C5H7F2N5 (Pnma)
functional: sX-LDA
calculated direct gap Eg,dir: 4.152 eV
hole effective mass (harmonic mean over directions): 3.239 m0